First-principles data

r2SCAN meta-GGA gives Al<sub>3</sub>Co<sub>5</sub>W<sub>2</sub> (I4/m, tetragonal) a ρ<sub>calc</sub> of 9.95 g/cm³, a decomposition energy ΔE<sub>d</sub> (compound minus competing phases) of 35 meV per atom, a crystal binding energy relative to isolated atoms of 5.32 eV per atom and a total density of states (TDOS) at E<sub>F</sub> of 0.27 per eV per atom. r2SCAN meta-GGA gives Ga<sub>6</sub>Zn<sub>3</sub>Cu<sub>4</sub> (R3, rhombohedral) (no spin) a formation energy from the elements of 0.05 eV per atom. r2SCAN+rVV10 predicts that CaVP2Se6 (P2/c) has a ρ<sub>calc</sub> of 4.21 g/cm³, a decomposition energy ΔE<sub>d</sub> (compound minus competing phases) of 35 meV per atom and a crystal binding energy relative to isolated atoms of 3.84 eV per atom. r2SCAN+rVV10 predicts that Hf<sub>2</sub>ThTe<sub>6</sub> (R-3, rhombohedral) has a volume of 33.9 Å³ per atom.